DFT results

The band of the symmetric Si-O stretch of O bonded to two Si (mixed with the Si-C stretch of CH2 bonded to C and Si; the lower in wavenumber of 2 such; one mode per cell) at the reacting site after the step O-H* + O-Si(nPr)Cl2* → (O)2Si(nPr)Cl* + HCl (earlier: Si(nPr)Cl3 binds at O-H and loses Cl as HCl) on amorphous SiO2 with a surface OH density of 4.1 nm⁻² (in-plane cell area of 1.5 nm²) was studied in r2SCAN+rVV10 (remark: one small patch, and a learned potential made the glass; the product may have lower forms), where its average interatomic distance in the bonds that stretch equals 1.645 Å and its bond-parallel Cartesian force constant k_∥ between the two bonded atoms equals 22.7 eV/Å².